AuAg2Y3 in P4/mmm, (103) surface plane, AuAg2Y3 termination above AuAg2Y3
functional: DFT-r2SCAN
mean in-plane tensile surface stress: 1.0 N/m